Relaxed structures from a DFT study of trisilylamine adsorbed on GaN(0001), with NH2 on three in four of the top Ga atoms and NH3 on the rest

They can include metastable forms and reference structures, such as a clean host or a free molecule. Learned potentials proposed many of the starting structures, and made any amorphous part.

A slab (Ga48H45N61Si3), relaxed in r2SCAN+rVV10 with the first 57 atoms held:
157
Lattice="11.0056 0 0 -5.5028 9.5311 0 0 0 33" pbc="T T F"
H 1.828 0.011 5
H -0.904 1.588 5
H 1.828 3.165 5
H 7.331 3.188 5
H 4.598 4.766 5
H 7.33 6.342 5
H 1.827 6.365 5
H -0.904 7.942 5
H 1.828 9.52 5
N 7.339 0.003 6.02
N 4.586 1.588 5.954
N 10.085 1.588 6.02
N 1.836 3.18 6.02
N 7.339 3.174 6.02
N -0.917 4.766 5.954
N 4.582 4.766 6.02
N -3.667 6.357 6.02
N 1.836 6.351 6.02
N -0.921 7.942 6.02
N 4.586 7.943 5.954
N -3.667 9.528 6.02
Ga 3.708 0.068 6.603
Ga 0.917 1.588 6.64
Ga 6.341 1.589 6.604
Ga 3.708 3.109 6.603
Ga -1.795 3.245 6.604
Ga 0.839 4.766 6.603
Ga 6.42 4.766 6.64
Ga -1.795 6.286 6.603
Ga 3.708 6.422 6.603
Ga 0.917 7.943 6.64
Ga 6.342 7.943 6.603
Ga 3.708 9.463 6.604
N 3.668 0 8.56
N 9.171 0 8.56
N 0.917 1.589 8.56
N 6.42 1.589 8.56
N -1.834 3.177 8.56
N 3.668 3.177 8.56
N 0.917 4.766 8.56
N 6.42 4.766 8.56
N -1.834 6.354 8.56
N 3.668 6.354 8.56
N -4.586 7.943 8.56
N 0.917 7.943 8.56
Ga 1.834 0 9.198
Ga 7.337 0 9.198
Ga -0.917 1.589 9.198
Ga 4.586 1.589 9.198
Ga 1.834 3.177 9.198
Ga 7.337 3.177 9.198
Ga -0.917 4.766 9.198
Ga 4.586 4.766 9.198
Ga -3.668 6.354 9.198
Ga 1.834 6.354 9.198
Ga -0.917 7.943 9.198
Ga 4.586 7.943 9.198
N 1.835 0.004 11.144
N -0.912 1.586 11.137
N 4.586 1.586 11.147
N 1.83 3.172 11.136
N 7.337 3.183 11.137
N -0.919 4.766 11.147
N 4.592 4.765 11.136
N 1.832 6.361 11.136
N 7.334 6.354 11.144
N -0.915 7.939 11.144
N 4.587 7.944 11.146
N 1.829 9.528 11.138
Ga 9.164 0.005 11.781
Ga 0.917 1.588 11.804
Ga 6.428 1.593 11.782
Ga 3.664 3.182 11.776
Ga 9.171 3.169 11.782
Ga 0.924 4.767 11.777
Ga 6.421 4.766 11.803
Ga 3.666 6.348 11.777
Ga -1.84 6.356 11.792
Ga -4.582 7.947 11.79
Ga 0.916 7.944 11.805
Ga -1.833 9.525 11.791
N 9.155 0.007 13.722
N 0.917 1.587 13.744
N 6.433 1.601 13.724
N 3.662 3.185 13.713
N 9.175 3.162 13.723
N 0.929 4.768 13.714
N 6.421 4.766 13.742
N -1.846 6.35 13.746
N 3.666 6.344 13.715
N 0.915 7.944 13.745
N -4.584 7.955 13.743
N -1.826 9.522 13.744
Ga 4.591 1.601 14.28
Ga -0.907 4.754 14.282
Ga 4.57 7.943 14.281
Ga 1.844 0.014 14.406
Ga 7.322 0.003 14.401
Ga 10.093 1.576 14.4
Ga 1.833 3.179 14.393
Ga 7.348 3.189 14.4
Ga 4.585 4.761 14.392
Ga 1.838 6.355 14.395
Ga 7.317 6.356 14.402
Ga -0.911 7.926 14.408
N 7.175 0.075 16.314
N 1.986 0.161 16.309
N 10.103 1.419 16.314
N 4.637 1.688 16.266
N 1.737 3.194 16.307
N 7.481 3.288 16.316
N -0.839 4.657 16.269
N 4.626 4.663 16.307
N 1.907 6.435 16.307
N 7.11 6.404 16.305
N -0.85 7.726 16.31
N 4.462 7.952 16.269
H 4.686 2.691 16.53
H 0.009 4.113 16.527
H 3.572 7.487 16.536
H 5.476 1.173 16.582
H 3.777 1.277 16.638
H 1.845 2.217 16.588
H -1.703 4.19 16.587
H 5.414 5.256 16.581
H -0.765 5.604 16.647
H 1.005 6.825 16.591
H 5.249 7.418 16.645
H 4.486 8.939 16.579
H 8.029 0.458 16.71
H -0.067 1.867 16.68
H 9.35 1.977 16.708
H 7.372 2.358 16.713
H 2.557 3.643 16.704
H 6.671 3.786 16.676
H 3.827 5.147 16.706
H 1.89 5.5 16.706
H -3.656 7.305 16.701
H -1.739 7.464 16.718
H 1.651 8.659 16.682
H -2.851 9.038 16.705
H 1.12 0.083 16.831
H 7.621 5.695 16.819
H -0.482 8.513 16.833
H 5.949 2.29 18.794
H -2.167 5.527 18.75
H 4.534 6.409 18.8
H 6.721 7.347 19.316
H 4.064 3.704 19.421
H 8.559 3.217 19.467
N 6.451 4.763 19.596
Si 5.469 3.336 19.727
Si 8.175 4.626 19.727
Si 5.709 6.328 19.699
H 5.52 2.769 21.101
H -2.35 5.014 21.079
H 5.25 6.63 21.08

A slab (Ga48H45N61Si3), relaxed in r2SCAN+rVV10 with the first 57 atoms held:
157
Lattice="11.0056 0 0 -5.5028 9.5311 0 0 0 33" pbc="T T F"
H 1.828 0.011 5
H -0.904 1.588 5
H 1.828 3.165 5
H 7.331 3.188 5
H 4.598 4.766 5
H 7.33 6.342 5
H 1.827 6.365 5
H -0.904 7.942 5
H 1.828 9.52 5
N 7.339 0.003 6.02
N 4.586 1.588 5.954
N 10.085 1.588 6.02
N 1.836 3.18 6.02
N 7.339 3.174 6.02
N -0.917 4.766 5.954
N 4.582 4.766 6.02
N -3.667 6.357 6.02
N 1.836 6.351 6.02
N -0.921 7.942 6.02
N 4.586 7.943 5.954
N -3.667 9.528 6.02
Ga 3.708 0.068 6.603
Ga 0.917 1.588 6.64
Ga 6.341 1.589 6.604
Ga 3.708 3.109 6.603
Ga -1.795 3.245 6.604
Ga 0.839 4.766 6.603
Ga 6.42 4.766 6.64
Ga -1.795 6.286 6.603
Ga 3.708 6.422 6.603
Ga 0.917 7.943 6.64
Ga 6.342 7.943 6.603
Ga 3.708 9.463 6.604
N 3.668 0 8.56
N 9.171 0 8.56
N 0.917 1.589 8.56
N 6.42 1.589 8.56
N -1.834 3.177 8.56
N 3.668 3.177 8.56
N 0.917 4.766 8.56
N 6.42 4.766 8.56
N -1.834 6.354 8.56
N 3.668 6.354 8.56
N -4.586 7.943 8.56
N 0.917 7.943 8.56
Ga 1.834 0 9.198
Ga 7.337 0 9.198
Ga -0.917 1.589 9.198
Ga 4.586 1.589 9.198
Ga 1.834 3.177 9.198
Ga 7.337 3.177 9.198
Ga -0.917 4.766 9.198
Ga 4.586 4.766 9.198
Ga -3.668 6.354 9.198
Ga 1.834 6.354 9.198
Ga -0.917 7.943 9.198
Ga 4.586 7.943 9.198
N 1.836 0.004 11.144
N -0.912 1.586 11.138
N 4.586 1.586 11.146
N 1.83 3.172 11.136
N 7.338 3.182 11.137
N -0.919 4.766 11.146
N 4.591 4.765 11.136
N 1.831 6.361 11.137
N 7.334 6.355 11.144
N -0.915 7.94 11.145
N 4.587 7.944 11.146
N 1.829 9.528 11.138
Ga 9.164 0.005 11.783
Ga 0.917 1.588 11.805
Ga 6.427 1.592 11.782
Ga 3.664 3.181 11.775
Ga 9.172 3.169 11.781
Ga 0.923 4.767 11.778
Ga 6.421 4.766 11.799
Ga 3.666 6.349 11.777
Ga -1.839 6.356 11.791
Ga -4.582 7.948 11.79
Ga 0.917 7.944 11.805
Ga -1.833 9.525 11.792
N 9.156 0.006 13.724
N 0.917 1.587 13.745
N 6.432 1.6 13.723
N 3.662 3.184 13.713
N 9.176 3.162 13.722
N 0.928 4.767 13.716
N 6.422 4.767 13.736
N 3.665 6.345 13.715
N -1.845 6.35 13.746
N 0.915 7.944 13.745
N -4.585 7.956 13.743
N -1.826 9.523 13.746
Ga 4.591 1.602 14.285
Ga -0.908 4.754 14.287
Ga 4.571 7.942 14.286
Ga 1.844 0.014 14.407
Ga 7.323 0.003 14.401
Ga 10.093 1.576 14.401
Ga 1.833 3.179 14.394
Ga 7.347 3.191 14.394
Ga 4.586 4.761 14.387
Ga 1.838 6.355 14.395
Ga 7.317 6.357 14.397
Ga -0.91 7.926 14.408
N 7.179 0.075 16.315
N 1.985 0.159 16.31
N 10.099 1.419 16.315
N 4.637 1.693 16.275
N 1.737 3.196 16.307
N 7.472 3.28 16.308
N -0.846 4.657 16.277
N 4.621 4.671 16.3
N 1.905 6.429 16.308
N 7.114 6.391 16.299
N -0.848 7.73 16.311
N 4.466 7.946 16.276
H 4.684 2.695 16.541
H 0.003 4.114 16.535
H 3.575 7.482 16.542
H 5.477 1.179 16.591
H 3.778 1.28 16.646
H 1.842 2.219 16.59
H -1.708 4.189 16.597
H 5.411 5.263 16.574
H 1.005 6.825 16.591
H 4.488 8.932 16.587
H 8.038 0.451 16.708
H -0.071 1.864 16.685
H 9.346 1.979 16.707
H 7.359 2.343 16.689
H 2.56 3.642 16.704
H 6.66 3.774 16.669
H 3.82 5.167 16.681
H 1.88 5.493 16.702
H -0.772 5.604 16.656
H -3.641 7.283 16.706
H 5.252 7.414 16.655
H -1.736 7.468 16.72
H 1.65 8.658 16.681
H -2.854 9.036 16.706
H 1.118 0.081 16.83
H 7.623 5.667 16.793
H -0.481 8.52 16.831
H 6.126 2.214 18.811
H -2.196 5.663 18.794
H 4.502 6.297 18.818
H 3.968 3.993 19.422
H 8.36 2.912 19.488
H -3.904 7.248 19.469
N 6.474 4.716 19.622
Si 4.802 5.178 19.742
Si 6.907 3.038 19.763
Si -3.297 5.922 19.758
H 6.638 2.523 21.132
H 4.469 5.633 21.118
H -2.698 5.962 21.117

A slab (Ga48H45N61Si3), relaxed in r2SCAN+rVV10 with the first 57 atoms held:
157
Lattice="11.0056 0 0 -5.5028 9.5311 0 0 0 33" pbc="T T F"
H 1.828 0.011 5
H -0.904 1.588 5
H 1.828 3.165 5
H 7.331 3.188 5
H 4.598 4.766 5
H 7.33 6.342 5
H 1.827 6.365 5
H -0.904 7.942 5
H 1.828 9.52 5
N 7.339 0.003 6.02
N 4.586 1.588 5.954
N 10.085 1.588 6.02
N 1.836 3.18 6.02
N 7.339 3.174 6.02
N -0.917 4.766 5.954
N 4.582 4.766 6.02
N -3.667 6.357 6.02
N 1.836 6.351 6.02
N -0.921 7.942 6.02
N 4.586 7.943 5.954
N -3.667 9.528 6.02
Ga 3.708 0.068 6.603
Ga 0.917 1.588 6.64
Ga 6.341 1.589 6.604
Ga 3.708 3.109 6.603
Ga -1.795 3.245 6.604
Ga 0.839 4.766 6.603
Ga 6.42 4.766 6.64
Ga -1.795 6.286 6.603
Ga 3.708 6.422 6.603
Ga 0.917 7.943 6.64
Ga 6.342 7.943 6.603
Ga 3.708 9.463 6.604
N 3.668 0 8.56
N 9.171 0 8.56
N 0.917 1.589 8.56
N 6.42 1.589 8.56
N -1.834 3.177 8.56
N 3.668 3.177 8.56
N 0.917 4.766 8.56
N 6.42 4.766 8.56
N -1.834 6.354 8.56
N 3.668 6.354 8.56
N -4.586 7.943 8.56
N 0.917 7.943 8.56
Ga 1.834 0 9.198
Ga 7.337 0 9.198
Ga -0.917 1.589 9.198
Ga 4.586 1.589 9.198
Ga 1.834 3.177 9.198
Ga 7.337 3.177 9.198
Ga -0.917 4.766 9.198
Ga 4.586 4.766 9.198
Ga -3.668 6.354 9.198
Ga 1.834 6.354 9.198
Ga -0.917 7.943 9.198
Ga 4.586 7.943 9.198
N 1.835 0.004 11.144
N -0.913 1.587 11.138
N 4.586 1.587 11.146
N 1.83 3.172 11.136
N 7.336 3.183 11.138
N -0.921 4.767 11.146
N 4.592 4.766 11.136
N 1.831 6.361 11.136
N 7.333 6.354 11.144
N -0.916 7.941 11.144
N 4.587 7.945 11.146
N 1.829 9.529 11.138
Ga 9.164 0.006 11.782
Ga 0.916 1.588 11.804
Ga 6.427 1.593 11.783
Ga 3.664 3.182 11.775
Ga 9.17 3.169 11.782
Ga 0.922 4.767 11.775
Ga 6.421 4.766 11.804
Ga 3.666 6.35 11.775
Ga -1.841 6.357 11.791
Ga -4.582 7.947 11.791
Ga 0.916 7.944 11.804
Ga -1.834 9.526 11.791
N 9.155 0.007 13.724
N 0.916 1.587 13.744
N 6.432 1.599 13.724
N 3.662 3.186 13.712
N 9.172 3.162 13.724
N 0.925 4.767 13.712
N 6.421 4.768 13.743
N 3.663 6.347 13.712
N -1.847 6.352 13.745
N 0.914 7.944 13.744
N -4.585 7.955 13.745
N -1.827 9.524 13.745
Ga 4.591 1.602 14.283
Ga -0.911 4.755 14.282
Ga 4.57 7.943 14.282
Ga 1.843 0.015 14.406
Ga 7.323 0.002 14.401
Ga 10.092 1.578 14.401
Ga 1.832 3.181 14.39
Ga 7.343 3.189 14.401
Ga 4.583 4.765 14.39
Ga 1.835 6.354 14.39
Ga 7.318 6.357 14.406
Ga -0.911 7.928 14.407
N 7.181 0.068 16.316
N 1.984 0.168 16.308
N 10.104 1.423 16.316
N 4.642 1.696 16.271
N 1.749 3.203 16.303
N 7.471 3.279 16.316
N -0.859 4.665 16.271
N 4.608 4.683 16.303
N 1.895 6.415 16.303
N 7.115 6.406 16.308
N -0.851 7.731 16.309
N 4.461 7.943 16.271
H 4.689 2.699 16.535
H -0.013 4.126 16.537
H 3.57 7.48 16.535
H 5.48 1.182 16.589
H 3.783 1.288 16.649
H 1.851 2.224 16.585
H -1.723 4.195 16.588
H 5.402 5.263 16.583
H -0.786 5.614 16.647
H 0.997 6.813 16.587
H 4.484 8.927 16.588
H 8.04 0.444 16.709
H -0.066 1.872 16.683
H 9.349 1.981 16.708
H 7.363 2.347 16.71
H 2.581 3.643 16.688
H 6.665 3.78 16.681
H 3.809 5.18 16.688
H 1.863 5.473 16.686
H -3.663 7.308 16.708
H 5.245 7.406 16.651
H -1.746 7.481 16.711
H 1.649 8.651 16.682
H -2.853 9.052 16.711
H 1.118 0.097 16.831
H 7.61 5.693 16.833
H -0.477 8.515 16.831
H 4.536 2.872 18.933
H 0.243 4.174 18.935
H 3.513 7.239 18.929
H 1.815 2.323 19.228
H 5.352 5.159 19.23
H 1.126 6.802 19.235
N 2.765 4.761 19.474
Si 1.419 3.677 19.686
Si 4.377 4.138 19.686
Si 2.499 6.469 19.686
H 1.027 3.583 21.119
H 4.654 3.844 21.118
H 2.62 6.857 21.118

A slab (Ga48H45N61Si3), relaxed in r2SCAN+rVV10 with the first 57 atoms held:
157
Lattice="11.0056 0 0 -5.5028 9.5311 0 0 0 33" pbc="T T F"
H 1.828 0.011 5
H -0.904 1.588 5
H 1.828 3.165 5
H 7.331 3.188 5
H 4.598 4.766 5
H 7.33 6.342 5
H 1.827 6.365 5
H -0.904 7.942 5
H 1.828 9.52 5
N 7.339 0.003 6.02
N 4.586 1.588 5.954
N 10.085 1.588 6.02
N 1.836 3.18 6.02
N 7.339 3.174 6.02
N -0.917 4.766 5.954
N 4.582 4.766 6.02
N -3.667 6.357 6.02
N 1.836 6.351 6.02
N -0.921 7.942 6.02
N 4.586 7.943 5.954
N -3.667 9.528 6.02
Ga 3.708 0.068 6.603
Ga 0.917 1.588 6.64
Ga 6.341 1.589 6.604
Ga 3.708 3.109 6.603
Ga -1.795 3.245 6.604
Ga 0.839 4.766 6.603
Ga 6.42 4.766 6.64
Ga -1.795 6.286 6.603
Ga 3.708 6.422 6.603
Ga 0.917 7.943 6.64
Ga 6.342 7.943 6.603
Ga 3.708 9.463 6.604
N 3.668 0 8.56
N 9.171 0 8.56
N 0.917 1.589 8.56
N 6.42 1.589 8.56
N -1.834 3.177 8.56
N 3.668 3.177 8.56
N 0.917 4.766 8.56
N 6.42 4.766 8.56
N -1.834 6.354 8.56
N 3.668 6.354 8.56
N -4.586 7.943 8.56
N 0.917 7.943 8.56
Ga 1.834 0 9.198
Ga 7.337 0 9.198
Ga -0.917 1.589 9.198
Ga 4.586 1.589 9.198
Ga 1.834 3.177 9.198
Ga 7.337 3.177 9.198
Ga -0.917 4.766 9.198
Ga 4.586 4.766 9.198
Ga -3.668 6.354 9.198
Ga 1.834 6.354 9.198
Ga -0.917 7.943 9.198
Ga 4.586 7.943 9.198
N 1.836 0.004 11.144
N -0.912 1.585 11.137
N 4.586 1.587 11.146
N 1.83 3.172 11.136
N 7.337 3.183 11.137
N -0.919 4.766 11.146
N 4.593 4.765 11.136
N 1.832 6.36 11.136
N 7.334 6.354 11.144
N -0.915 7.94 11.144
N 4.588 7.944 11.147
N 1.829 9.528 11.137
Ga 9.164 0.005 11.782
Ga 0.917 1.588 11.805
Ga 6.427 1.593 11.782
Ga 3.664 3.183 11.776
Ga 9.171 3.168 11.781
Ga 0.923 4.767 11.777
Ga 6.421 4.766 11.804
Ga 3.667 6.348 11.776
Ga -1.84 6.356 11.79
Ga -4.58 7.947 11.791
Ga 0.917 7.944 11.803
Ga -1.833 9.526 11.792
N 9.154 0.005 13.723
N 0.918 1.586 13.745
N 6.432 1.6 13.723
N 3.661 3.187 13.714
N 9.174 3.159 13.722
N 0.927 4.769 13.715
N 6.422 4.767 13.744
N -1.846 6.349 13.743
N 3.665 6.345 13.713
N 0.916 7.944 13.742
N -4.581 7.955 13.744
N -1.824 9.524 13.746
Ga 4.591 1.604 14.282
Ga -0.909 4.752 14.282
Ga 4.573 7.942 14.279
Ga 1.846 0.014 14.408
Ga 7.321 0.003 14.4
Ga 10.093 1.575 14.401
Ga 1.831 3.18 14.395
Ga 7.346 3.187 14.4
Ga 4.585 4.763 14.393
Ga 1.839 6.357 14.393
Ga 7.321 6.356 14.405
Ga -0.909 7.925 14.402
N 7.17 0.069 16.316
N 1.988 0.167 16.31
N 10.104 1.41 16.314
N 4.641 1.711 16.269
N 1.728 3.2 16.307
N 7.477 3.274 16.314
N -0.864 4.654 16.268
N 4.62 4.672 16.306
N 1.904 6.441 16.307
N 7.122 6.405 16.309
N -0.846 7.722 16.305
N 4.474 7.937 16.266
H 4.688 2.717 16.528
H -0.016 4.116 16.536
H 3.582 7.478 16.53
H 5.477 1.196 16.587
H 3.784 1.3 16.647
H 1.841 2.224 16.591
H -1.73 4.182 16.579
H 5.412 5.255 16.588
H -0.795 5.603 16.645
H 0.996 6.827 16.582
H 5.261 7.399 16.638
H 4.5 8.921 16.582
H 8.03 0.44 16.713
H -0.071 1.867 16.682
H 9.345 1.959 16.71
H 7.37 2.343 16.708
H 2.545 3.653 16.707
H 6.67 3.774 16.68
H 3.821 5.158 16.704
H 1.883 5.506 16.705
H -3.65 7.307 16.706
H -1.746 7.479 16.702
H 1.641 8.65 16.676
H -2.845 9.058 16.718
H 1.122 0.093 16.832
H 7.622 5.693 16.83
H -0.487 8.519 16.818
H 4.559 0.127 18.752
H 0.428 5.485 18.796
H 3.299 8.754 18.791
H -1.473 6.914 19.318
H 3.008 6.419 19.426
H 6.702 1.031 19.473
N 0.904 7.965 19.598
Si -0.084 6.542 19.699
Si 2.63 7.822 19.728
Si 0.166 9.529 19.73
H 5.092 0.221 21.081
H -0.116 5.99 21.078
H 3.098 8.153 21.1
